HSE gives FeNiCo16 (space group C2/m) a calculated band gap of 0.00 eV.
GGA-PBEsol gives YRu4Pb6 (space group I-42m) a density of states within about 0.4 eV of the Fermi level of 0.702 states/eV per atom.
MACE-MPA-0 (machine-learned potential) gives ordered Mg0.6Cd0.2Zn0.2Se0.2Te0.8 (space group Cm) a lowest optical phonon at the zone centre (negative if imaginary) of 31.65 cm⁻¹.
RS-DDH gives zincblende beryllium monosulfide (biaxially strained by +1% in the (001) plane) a calculated smallest direct gap of 7.082 eV.
vdW-DF2 gives VAu6Ni (space group P4/mmm) a net moment of 0.00 μB/atom.
HSE predicts that La4PtO8 (space group Cmmm) (pressurized to 1.5 GPa) has a calculated smallest direct gap of 3.535 eV.
HSE predicts that silicon(IV) oxide (space group Cc) (biaxially strained by +1.5% in the (001) plane) has a longest distance from O to its first shell of neighbours of 1.610 Å.
LDA predicts that Br3F (space group Cmc2_1) (remark: doubtful) has a mean electron mass of 0.91 m_e.
MACE-MPA-0 (machine-learned potential) gives Pt8Li (space group I4/mmm) (at the lattice parameters of Pt8Cu) a bulk modulus of 209 GPa.
r²SCAN gives Ag3AsS3Te (space group R3m) a calculated smallest direct gap of 0.804 eV.
HSE gives ZrPtNi3Pd (space group R3m) a density of states within about 0.4 eV of the Fermi level of 0.535 states/eV per atom.
GGA-PBEsol gives HfSi4C4Sn (space group Cm) (biaxially strained by +3% in the (001) plane) a volume of 14.0 Å³/atom.